formula & symmetry & case & theory & result \\
\hline
Ru & P6₃/mmc & [0001] tensile test at a constant confining pressure of 4 GPa, other stresses relaxed, stress and strain measured from the hydrostatically compressed state & r2SCAN & lowest normal-mode frequency of a small supercell at tensile strain ε = 5% (centre-of-mass translations omitted, negative for an unstable mode) 3.05 THz; lowest normal-mode frequency of a small supercell at tensile strain ε = 7.5% (centre-of-mass translations omitted, negative for an unstable mode) 0.47 THz \\
Mo & Im-3m & under a constant hydrostatic pressure of 4 GPa, in tension along [111], other stresses relaxed, stress and strain counted from the hydrostatic state & r2SCAN & lowest normal-mode frequency of a small supercell at tensile strain ε = 22.5% (centre-of-mass translations omitted, negative for an unstable mode) 0.83 THz \\